Compound; Symmetry; System; Theory; Remark; Result
rhombohedral Ir₃Si₄; R3̄m, no. 166; -; r²SCAN; -; formation energy -0.57 eV/atom
cubic YbPt; Pm3̄m, no. 221; biaxial ε∥ = +2.4%, (111) plane; r²SCAN; doubtful; mean Fermi velocity 0.348 10⁵ m/s
monoclinic Ta₂Ru; C2/m, no. 12; -2.4% [100] uniaxial strain; optB88-vdW; -; density of states within about 0.2 eV of the Fermi level 0.717 states/eV per atom
orthorhombic CoPd₅; Cmmm, no. 65; up-up-down spin configuration; DFT-LDA; -; magnetic moment 0.20 μB/atom
tetragonal Pb₅S₂SeTe₂; I4mm, no. 107; -; r²SCAN; -; volume 31.2 Å³/atom
MgIn2SnO6; P-6m2; -; MACE-MPA-0 (machine-learned potential); -; "elastic constant C44 54.52 GPa; Poisson's ratio (Hill average) 0.400"
tetragonal Cu₂TlIn₅P₄S₄; I4̄2m, no. 121; -; GGA-PBEsol; -; volume 23.2 Å³/atom
tetragonal ScTi₃P₂; I4mm, no. 107; -; r²SCAN; -; volume 15.6 Å³/atom